Simulation summary

Crystal	Symmetry	Method	Result
monoclinic CuNiMnSe₃	No. 11	r²SCAN+rVV10	Cu-3d N(EF) per eV per Cu atom 0.29; Ni-3d N(EF) per eV per Ni atom 0.63; Mn-3d N(EF) per eV per Mn atom 0.26; Se-4p N(EF) per eV per Se atom 0.46
Cu3GeF8	C222	r²SCAN+U	average Bader volume per Cu atom 13.0 Å3; average Bader volume per Ge atom 5.5 Å3; average Bader volume per F atom 14.5 Å3
orthorhombic Y₂ScB₆	No. 55	DFT (r2SCAN)	mean Bader charge on yttrium atoms 1.66 e; mean Bader charge on scandium atoms 1.51 e; mean Bader charge on boron atoms -0.81 e
tetragonal CaY₂InO	No. 123	DFT (r2SCAN)	ε′(633 nm) 2.4; imaginary part of the relative permittivity at 633 nm 22
trigonal CsCaYI₆	No. 163	r²SCAN+rVV10	minimum yttrium–iodine bond distance d_min 3.03 Å; minimum calcium–iodine bond distance d_min 3.12 Å; minimum cesium–iodine bond distance d_min 3.75 Å
Cr5Mn	Cmmm	DFT (r2SCAN)	ΔHf 0.03 eV per atom
tetragonal Zr₂AlSb₃	No. 115	DFT (r2SCAN)	mean Bader charge on zirconium atoms 1.38 e; mean Bader charge on aluminum atoms 0.58 e; mean Bader charge on antimony atoms -1.12 e
triclinic C₁₃H₁₃NO	No. 2	hybrid DFT (HSE06)	calculated minimum direct band gap 4.51 eV; calculated band-gap energy (incl. SOC) 4.50 eV
C14H17IO3	P-1	r²SCAN+rVV10	ΔHf -0.18 eV per atom
NdPtIn	P-62m	DFT (r2SCAN)	EFG tensor eigenvalue Vzz for In -0.82 ×10²¹ V/m²; quadrupole asymmetry parameter for indium 0.47; unsigned quadrupole coupling constant (QCC) of In 15.2 MHz; highest-frequency In NQR line 2.49 MHz
La5Zn5Ga2	C2/m	DFT (r2SCAN)	hyperbolic spectral bandwidth Δ(ħω) 0.00 eV; mean ε2 over 800–2500 nm (interband only, no Drude term) 39
cubic NbFe₄Co	No. 216	DFT (r2SCAN)	first-neighbor distance r(Fe–Fe) 2.37 Å; minimum iron–cobalt bond distance d_min 2.78 Å; minimum niobium–iron bond distance d_min 2.78 Å